First-principles data

When one impact of a neutral 15 eV He atom on adsorbate-free W(100) (incident along the normal, on a line that passes 1.63 Å from W at the top and 1.06 Å from W 1.5 Å below the top, slab at 0 K) is calculated with r²SCAN molecular dynamics (remark: not checked against measurements; one trajectory, not a mean), the final kinetic energy of the scattered He atom is 5.90 eV, the percentage of initial kinetic energy retained by the reflected helium is 39.3 %, the outgoing angle of the reflected helium atom with respect to the surface normal is 13 degrees and the θ_scat of reflected He (measured from the incident direction) is 167 degrees.